DFT results

- low-density amorphous InGaZnO4 (4.75 g/cm³), Zn atom (bonded to 4 O at 1.95 to 2.02 Å), defect-free, melt-quenched sample 6: r²SCAN (remark: such values missed their lab check; a learned potential made the glass) ⁶⁷Zn NQCC (C_Q) -11.5 MHz, EFG tensor asymmetry 0.79
- amorphous In-Ga-Zn oxide (In:Ga:Zn = 1:1:2), Zn atom (bonded to 5 O at 1.98 to 2.31 Å), defect-free, quenched sample 3: r²SCAN (remark: such values missed their lab check; a learned potential made the glass) ⁶⁷Zn NQCC (C_Q) -13.2 MHz, EFG tensor asymmetry 0.61
- amorphous ternary oxide containing indium and zinc in a mole ratio of 2 to 1, Zn atom (bonded to 4 O; to 5 O without the defect; 3.92 Å from the defect) at interstitial H (charge -1; as a hydroxyl; nearest metals In at 2.5 Å, In at 2.8 Å, In at 2.8 Å, In at 3.1 Å and In at 3.4 Å): r²SCAN (remark: such values missed their lab check; a learned potential made the glass; metals trap two of the electrons, and in HSE06 such forms are almost never as stable as charge +1; includes a lasting rearrangement of the glass) ⁶⁷Zn NQCC (C_Q) 26.2 MHz, EFG tensor asymmetry 0.48
- a-In–Ga–Zn–O with cation ratio In:Ga:Zn = 1:1:4, Zn atom (bonded to 6 O; to 4 O without the defect; 2.66 Å from the defect) at interstitial H (charge -1; as a hydroxyl; nearest metals Zn at 2.2 Å, Zn at 2.7 Å, In at 2.7 Å, Zn at 2.7 Å and Zn at 2.8 Å): LAK on r²SCAN geometries (remark: such values missed their lab check; a learned potential made the glass; it may ionize in a larger cell; metals trap two of the electrons, and in HSE06 such forms are almost never as stable as charge +1; the sign means little, as η is near 1) ⁶⁷Zn NQCC (C_Q) 24.0 MHz
- amorphous ternary oxide containing indium and zinc in a mole ratio of 1 to 3, Zn atom (bonded to 4 O at 1.90 to 2.10 Å), defect-free, melt-quenched sample 3: LAK on r²SCAN geometries (remark: such values missed their lab check; a learned potential made the glass; the sign means little, as η is near 1) ⁶⁷Zn NQCC (C_Q) -18.5 MHz
- amorphous ternary oxide containing indium and zinc in a mole ratio of 1 to 5, Zn atom (bonded to 4 O; 3.50 Å from the defect) at an O vacancy holding one H (charge +1; as H on metal; the missing O was bonded to 1 In and 3 Zn; nearest metals Zn at 1.9 Å, Zn at 2.0 Å, In at 2.4 Å, Zn at 2.8 Å and Zn at 3.1 Å): HSE06 on r²SCAN geometries (remark: such values missed their lab check; a learned potential made the glass) ⁶⁷Zn NQCC (C_Q) 14.2 MHz
- amorphous ternary oxide containing gallium and zinc in a mole ratio of 1 to 2, Zn atom (bonded to 4 O; 3.86 Å from the defect) at an O vacancy (charge +2; the missing O was bonded to 1 Ga and 2 Zn; nearest metals Zn at 2.5 Å, Zn at 2.5 Å, Ga at 2.9 Å, Ga at 3.1 Å and Ga at 3.4 Å): r²SCAN (remark: such values missed their lab check; a learned potential made the glass; includes a lasting rearrangement of the glass) ⁶⁷Zn NQCC (C_Q) 28.4 MHz, EFG tensor asymmetry 0.67
- a-In–Ga–Zn–O with cation ratio In:Ga:Zn = 5:1:6, Zn atom (bonded to 4 O at 1.91 to 2.18 Å), defect-free, melt-quenched sample 1: r²SCAN (remark: such values missed their lab check; a learned potential made the glass; the sign means little, as η is near 1) ⁶⁷Zn NQCC (C_Q) -22.9 MHz, EFG tensor asymmetry 0.95
- a-In–Ga–Zn–O with cation ratio In:Ga:Zn = 1:3:6, Zn atom (bonded to 4 O at 2.01 to 2.05 Å), defect-free, melt-quenched sample 2: r²SCAN with semicore states (remark: such values missed their lab check; a learned potential made the glass; the sign means little, as η is near 1) ⁶⁷Zn NQCC (C_Q) -16.7 MHz
- amorphous ternary oxide containing gallium and zinc in a mole ratio of 2 to 1, Zn atom (bonded to 3 O at 1.84 to 1.90 Å), defect-free, melt-quenched sample 2: LAK on r²SCAN geometries (remark: such values missed their lab check; a learned potential made the glass) ⁶⁷Zn NQCC (C_Q) 62.2 MHz
- a-In–Ga–Zn–O with cation ratio In:Ga:Zn = 1:3:2, Zn atom (bonded to 4 O; 3.76 Å from the defect) at an O vacancy (charge +2; the missing O was bonded to 1 Ga and 2 Zn; nearest metals Zn at 2.4 Å, Zn at 2.6 Å, Ga at 2.8 Å, Ga at 3.4 Å and Ga at 3.4 Å): LAK on r²SCAN geometries (remark: such values missed their lab check; a learned potential made the glass) ⁶⁷Zn NQCC (C_Q) 22.2 MHz
- amorphous ternary oxide containing indium and zinc in a mole ratio of 1 to 1, Zn atom (bonded to 4 O; 3.95 Å from the defect) at an O vacancy holding one H (charge +1; as H on metal; the missing O was bonded to 3 In and 1 Zn; nearest metals In at 2.0 Å, In at 2.3 Å, In at 2.5 Å, Zn at 2.6 Å and Zn at 2.6 Å): LAK on r²SCAN geometries (remark: such values missed their lab check; a learned potential made the glass) ⁶⁷Zn NQCC (C_Q) 33.5 MHz
- a-In–Ga–Zn–O with cation ratio In:Ga:Zn = 2:2:1, Zn atom (bonded to 4 O at 1.90 to 2.18 Å), defect-free, melt-quenched sample 5: r²SCAN (remark: such values missed their lab check; a learned potential made the glass) ⁶⁷Zn NQCC (C_Q) -20.1 MHz, EFG tensor asymmetry 0.47
- amorphous Ga-Zn oxide (Ga:Zn = 1:5), Zn atom (bonded to 4 O; 3.75 Å from the defect) at an O vacancy holding one H (charge -1; as H on metal; the missing O was bonded to 4 Zn; nearest metals Zn at 1.4 Å, Zn at 1.6 Å, Zn at 1.8 Å, Zn at 2.2 Å and Zn at 3.6 Å): r²SCAN (remark: such values missed their lab check; a learned potential made the glass; metals trap two of the electrons, and in HSE06 such forms are almost never as stable as charge +1; the sign means little, as η is near 1) ⁶⁷Zn NQCC (C_Q) 25.6 MHz, EFG tensor asymmetry 0.90
- amorphous In-Ga-Zn oxide (In:Ga:Zn = 3:1:2), Zn atom (bonded to 5 O at 2.02 to 2.12 Å), defect-free, quenched sample 4: r²SCAN with semicore states (remark: such values missed their lab check; a learned potential made the glass) ⁶⁷Zn NQCC (C_Q) -18.1 MHz
- a-In–Ga–Zn–O with cation ratio In:Ga:Zn = 4:2:3, Zn atom (bonded to 4 O; 3.30 Å from the defect) at an O vacancy holding one H (charge -1; as H on metal; the missing O was bonded to 3 In; nearest metals In at 1.4 Å, In at 2.1 Å, In at 2.3 Å, Zn at 2.9 Å and Zn at 3.3 Å): HSE06 on r²SCAN geometries (remark: such values missed their lab check; a learned potential made the glass; it may ionize in a larger cell; metals trap two of the electrons, and in HSE06 such forms are almost never as stable as charge +1) ⁶⁷Zn NQCC (C_Q) 26.5 MHz
- amorphous In-Ga-Zn oxide (In:Ga:Zn = 5:1:3), Zn atom (bonded to 3 O; to 4 O without the defect; 1.90 Å from the defect) at an O vacancy holding one H (charge -1; as H on metal; the missing O was bonded to 1 Ga and 2 Zn; nearest metals In at 1.6 Å, In at 1.8 Å, Zn at 1.9 Å, Zn at 3.5 Å and In at 3.6 Å): HSE06 on r²SCAN geometries (remark: such values missed their lab check; a learned potential made the glass; it may ionize in a larger cell; metals trap two of the electrons, and in HSE06 such forms are almost never as stable as charge +1) ⁶⁷Zn NQCC (C_Q) 43.0 MHz
- a-In–Ga–Zn–O with cation ratio In:Ga:Zn = 1:2:1, Zn atom (bonded to 4 O; 2.92 Å from the defect) at an O vacancy (charge +2; the missing O was bonded to 1 Ga and 3 Zn; nearest metals Zn at 2.2 Å, Zn at 2.4 Å, Ga at 2.7 Å, Zn at 2.9 Å and In at 3.5 Å): r²SCAN (remark: such values missed their lab check; a learned potential made the glass; the sign means little, as η is near 1) ⁶⁷Zn NQCC (C_Q) 32.4 MHz, EFG tensor asymmetry 0.92
- amorphous In-Ga-Zn oxide (In:Ga:Zn = 2:1:2), Zn atom (bonded to 4 O; 3.06 Å from the defect) at an O vacancy (charge 0; the missing O was bonded to 2 In and 2 Zn; nearest metals In at 2.0 Å, In at 2.2 Å, Zn at 2.6 Å, Zn at 3.1 Å and In at 3.7 Å): LAK on r²SCAN geometries (remark: such values missed their lab check; a learned potential made the glass; it may ionize in a larger cell) ⁶⁷Zn NQCC (C_Q) 26.3 MHz
- amorphous ternary oxide containing gallium and zinc in a mole ratio of 5 to 1, Zn atom (bonded to 4 O at 1.92 to 2.08 Å) (the higher in coupling of 2 such), defect-free, melt-quenched sample 2: r²SCAN (remark: such values missed their lab check; a learned potential made the glass) ⁶⁷Zn NQCC (C_Q) 21.6 MHz, EFG tensor asymmetry 0.89